crystal & system & theory & result \\
\hline
a 6-atom In cluster on bare Ge(100), with buckled dimers (p(2×2)) & lowest heaped or upright form & r2SCAN+rVV10 & shortest intracluster In–In distance 2.86 Å; distance to the nearest surface Ge atom 2.70 Å; qB(cluster) 1.55 e; cluster-projected net spin moment, Hirshfeld scheme 0.0 Bohr magnetons; cluster adhesion energy referenced to the unrelaxed gas-phase cluster in its supported shape (positive means bound) 9.42 eV \\
supported In_4 cluster on Mo(110) with a half-monolayer (2×1) adlayer of O in 3-fold hollows & lowest heaped or upright form & r2SCAN+rVV10 & shortest intracluster In–In distance 3.10 Å; distance to the nearest surface O atom 2.38 Å; qB(cluster) 1.24 e; cluster-projected net spin moment, Hirshfeld scheme 0.0 Bohr magnetons; cluster adhesion energy referenced to the unrelaxed gas-phase cluster in its supported shape (positive means bound) 6.12 eV \\